[WC] LaNbO4 (P2/c): formation energy from the elements = -3.25 eV per atom
[r²SCAN+rVV10] tetradymite-type Sb2SeTe2 (remark: doubtful: it includes the strain energy of another functional's geometry): formation energy from the elements = -0.19 eV per atom
[PBE] Pt4AgZnIn2 (P4/mmm): formation energy from the elements = -0.37 eV per atom
[optB88-vdW] AlTi4N5 (#166) (remark: doubtful: it includes the strain energy of another functional's geometry): formation energy from the elements = -2.03 eV per atom
[PBEsol] ordered PbZr0.5Ti0.5O3 (#99) (remark: doubtful: it includes the strain energy of another functional's geometry): formation energy from the elements = -2.45 eV per atom
[PBE] BaSrTi2O6 (Amm2): formation energy from the elements = -3.11 eV per atom
[LDA] NbBiSe4 (#187): formation energy from the elements = -0.37 eV per atom
[PBE] WC-type tantalum monocarbide: formation energy from the elements = -0.23 eV per atom; vs experiment: TaC (cubic face-centered, Fm-3m): formation enthalpy -34 kcal/mol
[PBE] ordered AgGaSe0.5Te1.5 (#42) (remark: doubtful: it includes the strain energy of another functional's geometry): formation energy from the elements = -0.10 eV per atom
[WC] ordered Hf0.5Ti2.5CN (#5) (remark: doubtful: it includes the strain energy of another functional's geometry): formation energy from the elements = -1.14 eV per atom
[PBEsol] SnHf3O8 (#71): formation energy from the elements = -3.15 eV per atom
[r2SCAN] ordered Hf0.25Zr0.75Se2 (#1): formation energy from the elements = -1.46 eV per atom